According to UppASD on a fit to orders in HSE06, Sr₆PbFe₄O₁₀Br₄Cl₂ (P4̄m2) (couplings: orders-hse06, transition: Néel, kelvin: 300) has a maximum spin-wave frequency at 300 K of 22.4 THz, a highest-energy magnon linewidth at 300 K of 1.8 THz and a Néel temperature TN adopted in atomistic spin dynamics (ASD) of 631 K.